Simulation summary

formula, space group, theory, mean atomic volume [Å³/atom]
GdYO2S, P3m1, r2SCAN, 16.8
Ta4C2AsP, P-6m2, r2SCAN, 13.8
SrAu4Si2, Cmmm, r2SCAN, 19.4
C14H8Cl2N2O, P-1, r²SCAN+rVV10, 10.7
TaRhGa, P-62m, r2SCAN, 15.2
LaVS3, Pnma, r2SCAN, 19.9
MgZrPd2Ag2In2, P-4m2, r2SCAN, 18.2
Sr2NiSn6, Amm2, r2SCAN, 28.1